First-principles data

compound & space group & case & theory & remark & result \\
\hline
monoclinic BaMo$_{2}$O$_{5}$F$_{4}$ & P2$_{1}$ & (001)-oriented surface & r2SCAN+rVV10 & - & semilocal ionisation energy 8.49 eV; semilocal electron affinity 6.22 eV \\
SbAsTeSe2 & P21/c & - & the study of doping limits (r2SCAN+rVV10, against HSE06's band edges) & - & p-type doping limit above the valence-band top -0.03 eV; n-type doping limit below the conduction-band bottom 0.20 eV \\
triclinic Mg$_{8}$Cd$_{7}$Sn$_{16}$GeP$_{32}$ & P1 & - & HSEsol & - & formation energy -0.22 eV per atom \\
NaMn3Ti2Ta2O12 & P-1 & - & DFT-r2SCAN & the magnetic order is undecided & largest atomic moment 4.10 μB; magnetisation 0.21 T; size of the spin polarisation at Fermi level 87 %; lead of parallel spins over the best other order -3 meV per magnetic atom \\
orthorhombic ZnGa$_{2}$GeN$_{4}$ & Pmn2$_{1}$ & - & DFT-HSE06 & - & net magnetic moment 0.00 μB per atom \\
tetragonal LaCuBi$_{2}$ & P4/nmm & (102)-oriented surface & r2SCAN+rVV10 & - & work function 3.80 eV \\
orthorhombic LaY$_{2}$ScNi$_{4}$ & Pmm2 & - & DFT-r2SCAN & - & shear modulus 24 GPa; Young's modulus 64 GPa \\
Hg4CdS5 & P3m1 & - & r2SCAN+rVV10 & - & bulk modulus 62 GPa \\